First-principles data

(101) La2O5Se2Ta2 surface (I4/mmm, #139), d_slab = 12.0 Å by DFT (PBEsol) → DOS within ~0.2 eV of EF 0.358 states/eV per atom